{"formula": "reaction Ru(acac)3* + H* → Ru(acac)2* + Hacac* on Ru(10-15)", "case": "Hacac: acetylacetone (enol), acac: acetylacetonate", "xc": "harmonic transition-state theory on optB88-vdW//rev-vdW-DF2", "remark": "the same calculation in rev-vdW-DF2 missed its lab check on barriers; a lower path, on which other bonds change too, may exist; the barrier may be far too high, as the path may not begin at the reactant's lowest pose; only an estimate, as no saddle converged", "log10 of the forward rate constant in site⁻¹ s⁻¹ at 200 °C and unit coverages": -8.1, "log10 of the forward rate constant in site⁻¹ s⁻¹ at 300 °C and unit coverages": -4.4, "log10 of the forward rate constant in site⁻¹ s⁻¹ at 400 °C and unit coverages": -1.8, "log10(k_rev/s⁻¹) at 300 °C, per site at unit coverages": -11.4}